DFT results

Task: estimate the DFT-PBE result for Al12CuRu [Amm2] (under 10 GPa).
Answer: calculated bandgap energy 0.00 eV

Task: estimate the DFT-PBEsol result for MnLi2N2 [P-3m1] (uniaxially strained by +0.75% along [1-100]).
Answer: calculated bandgap energy 0.26 eV

Task: estimate the LAK result for W3NbS7Se [Pm].
Answer: calculated bandgap energy 0.00 eV

Q: What does DFT (r2SCAN) give for Ni-diopside (NiCaSi2O6) (uniaxially strained by +1% along [001])?
A: The calculated bandgap energy is 3.14 eV.